We ran r2SCAN on a neutral Sr vacancy in SrGa2Te4 (space group Cccm) (28-atom cell) and found that its mean outward shift of the defect site's first shell of neighbours is 0.000 Å and its largest shift of a host atom is 0.057 Å. When PdNb2Zr2 (space group No. 139) is calculated with HSE06, the density of states within about 0.4 eV of the Fermi level is 0.689 states/eV per atom. We ran PBEsol on a Pt substitutional on Ni in tetragonal spinel Cr2NiO4 (1/4 substitution) and found that its largest spin moment on one atom is 2.344 μB. We ran PBEsol on a Hg substitutional on Na in SnNa2F6 (space group No. 162) (1/6 substitution) (remark: doubtful) and found that its net spin moment of the cell is 0.481 μB and its largest spin moment on one atom is 0.155 μB. When the (110) facet of Zn2AuTi (space group No. 225) (6.6 Å thick film) is calculated with PBEsol, the work function is 4.51 eV. We ran MN15-L on ZrCoGa (space group P-62m) and found that its calculated band gap is 0.00 eV. When an In substitutional on Ge (site 1 of 2) in LaGe2TaO8 (space group No. 82) (1/4 substitution) is calculated with DD-RSH-CAM (remark: doubtful), the calculated widest gap near the Fermi level is 4.059 eV. When the (010) facet of TlAg2AsS4 (space group No. 23) (10.1 Å thick film) is calculated with WC, the electron affinity is 4.17 eV. When a Bi substitutional on Sb in HgSbP (space group No. 156) (1/9 substitution) is calculated with PBEsol, the density of states within about 0.4 eV of the Fermi level is 0.324 states/eV per atom. When the (110) facet of RuSc4Mg3 (space group No. 123) (11.4 Å thick film) is calculated with r2SCAN, the surface energy is 1.33 J/m2. We ran LDA on a Pt substitutional on Sn in chalcopyrite SnZnAs2 (1/8 substitution) and found that its calculated gap between filled and empty levels is 0.000 eV. We ran HSE06 on NiRh (space group No. 141) and found that its mean Fermi velocity is 3.991 10⁵ m/s. When ZnAg2Br4 (space group No. 111) is calculated with GFN1-xTB (tight binding), the mean electron mass is 0.74 m_e. When a sheet of PtPdSe4 (space group C2/m) (2 layers) is calculated with r²SCAN+D3(BJ), the density of states within about 0.2 eV of the Fermi level is 0.198 states/eV per atom. When Al2AuTi3 (space group No. 65) is calculated with EAM (force field), the volume is 17.6 Å³/atom. We ran r2SCAN on a N substitutional on C in Y6C2PS3 (space group No. 12) (1/6 substitution) and found that its density of states within about 0.4 eV of the Fermi level is 0.200 states/eV per atom. When Sn2Be2PAs3 (space group No. 5) is calculated with PBEsol, the calculated widest gap near the Fermi level is 0.596 eV and the calculated gap between filled and empty levels is 0.596 eV. When a Mo substitutional on vanadium (site 1 of 2) in V2Ti5HfN4 (space group No. 6) (x_Mo = 16.7%) is calculated with HISS+SOC, the density of states within about 0.4 eV of the Fermi level is 0.317 states/eV per atom. We ran HSEsol on AuCr4GeC2 (space group No. 187) (remark: doubtful: a missing or small moment may come from starting with too little spin, or none) and found that its density of states within about 0.4 eV of the Fermi level is 0.567 states/eV per atom. We ran LDA on a P substitutional on Te (site 1 of 2) in GaY8Te4S3 (space group No. 166) (1/8 substitution) and found that its density of states within about 0.4 eV of the Fermi level is 0.394 states/eV per atom. We ran HSE06 on neutral Al on the In site (site 2 of 2) in AlIn2Sc3N6 (space group No. 25) (supercell size: 48 atoms) and found that its calculated widest gap near the Fermi level is 2.470 eV and its calculated gap between filled and empty levels is 2.470 eV. We ran r2SCAN on the (010) surface of K2S2O5 (space group P21/m) (6.1 Å film) and found that its ionization energy is 5.78 eV. When a freestanding sheet of AlAsSiS (space group No. 156) (thickness of 2 layers) is calculated with HSEsol, the mean electron mass is 0.64 m_e. We ran mBEEF on a Si substitutional on Sn (site 2 of 2) in SnF3 (space group No. 225) (1/8 substitution) (remark: doubtful: it includes the strain energy of another functional's geometry) and found that its substitution energy is 1.29 eV.